PET-OMAD-S (machine-learned potential) gives Cd6LaSc (space group P4/mmm, No. 123) an elastic constant C44 of 27.05 GPa, a Poisson's ratio (Hill average) of 0.356, a longitudinal speed of sound in a polycrystal of 3.223 km/s, a transverse speed of sound in a polycrystal of 1.522 km/s and an elastic Debye temperature of 180.7 K.

SevenNet-l3i5 (machine-learned potential) predicts that UAgSn (space group P6_3/mmc, No. 194) has an elastic constant C44 of 42.28 GPa, a Poisson's ratio (Hill average) of 0.260, a longitudinal speed of sound in a polycrystal of 3.239 km/s, a transverse speed of sound in a polycrystal of 1.845 km/s and an elastic Debye temperature of 218.4 K.

SevenNet-0 (machine-learned potential) gives SrPbHf2O6 (space group P4/mmm, No. 123) an elastic constant C44 of 71.32 GPa, a Poisson's ratio (Hill average) of 0.278, a longitudinal speed of sound in a polycrystal of 5.709 km/s, a transverse speed of sound in a polycrystal of 3.168 km/s and an elastic Debye temperature of 433.2 K.

MACE-MPA-0+D3(BJ) (machine-learned potential) gives CdAl2GeO6 (space group P-3m1, No. 164) an elastic constant C44 of 63.60 GPa and a Poisson's ratio (Hill average) of 0.291.

MACE-MPA-0 (machine-learned potential) predicts that TiPd2Co (space group P4/mmm, No. 123) has an elastic constant C44 of 113.0 GPa, a Poisson's ratio (Hill average) of 0.283, a longitudinal speed of sound in a polycrystal of 5.732 km/s, a transverse speed of sound in a polycrystal of 3.152 km/s and an elastic Debye temperature of 433.7 K.

r2SCAN meta-GGA gives rock-salt InP (space group Fm-3m, No. 225) an elastic constant C44 of 33.07 GPa, a Poisson's ratio (Hill average) of 0.288, a longitudinal speed of sound in a polycrystal of 4.922 km/s, a transverse speed of sound in a polycrystal of 2.684 km/s and an elastic Debye temperature of 324.4 K. As measured, InP (F-43m) has a Poisson's ratio of 0.36, a longitudinal speed of sound of 4.99 km/s, a transverse speed of sound of 3.08 km/s and a Debye temperature of 425 K.

SevenNet-l3i5 (machine-learned potential) predicts that CoFeAl (space group I4mm) (remark: doubtful: it relaxed to a cell whose proportions differ from the given one's by over 8%) has an elastic constant C44 of 97.83 GPa and a Poisson's ratio (Hill average) of 0.390.

PET-OMat-S (machine-learned potential) gives RuRhCo2Al4 (space group I4/mmm, No. 139) an elastic constant C44 of 121.7 GPa, a Poisson's ratio (Hill average) of 0.243, a longitudinal speed of sound in a polycrystal of 6.860 km/s, a transverse speed of sound in a polycrystal of 3.997 km/s and an elastic Debye temperature of 567.4 K.